Computed values

S [Cmcm] (at 6 GPa) was studied in r2SCAN+D3(BJ) (remark: without LO-TO splitting), where its highest phonon wavenumber at q = 0 (without LO–TO splitting) equals 764 1/cm. Experimentally, S (orthorhombic (rhombic), Fddd) at ambient pressure has a highest zone-centre phonon of 473 cm⁻¹ (polycrystal, 300 K, Raman-active Ag internal mode, Raman scattering).
orthorhombic BaCu<sub>3</sub>O<sub>4</sub> [Cmmm] (+1.5% uniaxial strain along [001]) was studied in CHGNet 0.3.0 (machine-learned potential) (remark: without LO-TO splitting), where its highest phonon wavenumber at q = 0 (without LO–TO splitting) equals 499 1/cm.
cubic MnTiF<sub>6</sub> [Fm-3m] (+2% uniaxial strain along [111], other dimensions held) was studied in MACE-MPA-0 (machine-learned potential) (remark: without LO-TO splitting), where its highest phonon wavenumber at q = 0 (without LO–TO splitting) equals 608 1/cm.
Within r²SCAN, cubic AlIn<sub>3</sub>P<sub>4</sub> [P-43m] (-3% uniaxial strain along [111]) (remark: without LO-TO splitting) is found to have a highest phonon wavenumber at q = 0 (without LO–TO splitting) of 416 1/cm.